| Crystal | System | Functional | Remark | Quadrupole coupling eQVzz/h of ⁹¹Zr [MHz] |
|---|---|---|---|---|
| monoclinic zirconium oxide | substitutional yttrium on the zirconium site, charge +1, spin 1, about C1 symmetry, nucleus: Zr with 7 O at 2.09 to 2.17 Å, 2.17 Å from the atom with the most spin | PBEsol on HSE06 geometries | a lower, rearranged state exists; the sign means little, as η is near 1 | 20.0 |